Compound & Space group & System & Method & Average lateral strain [%] \\
\hline
AlFe₄Si₂V & No. 160 & -2.4% uniaxial strain along [0001] & r²SCAN & 0.614 \\
ordered Mg₀.₅Zn₀.₅O & No. 156 & +3% uniaxial strain along [11-20] & r²SCAN & -1.163 \\
Co₂Ni₂RuSi₁₀ & No. 160 & +1.2% uniaxial strain along [0001] & r²SCAN & -0.333 \\
Cr₂NiO₆Sc & No. 146 & -1.2% uniaxial strain along [11-20] & r²SCAN & 0.447 \\